ωB97X-D3(BJ) predicts that gaseous AlH(CH3)I has a μ<sub>tot</sub> of 1.85 D.

HSE06-D3(BJ)//r2SCAN+rVV10 gives the reaction [C4H9S]* + Ru(tmm)(CO)3 → [C4H9S]Ru(tmm)(CO)2* + CO (Ru(tmm)(CO)3 = tricarbonyl(trimethylenemethane)ruthenium) at a full inhibitor layer of butanethiol (bound by BuSH + OH* → C4H9S* + H2O; 3.1 per nm²), less one molecule per cell, on amorphous Ta<sub>2</sub>O<sub>5</sub> with 4.7 OH/nm² (1.27 nm² supercell) (remark: not checked against measurements; an unconfirmed saddle; one patch of a glass that a learned potential made; the slab has a lower form) a ΔE‡ relative to the separated reactants of 1.10 eV and an E<sub>TS</sub> − E<sub>IS</sub>, with the adsorbed state as initial state (IS) of 2.19 eV.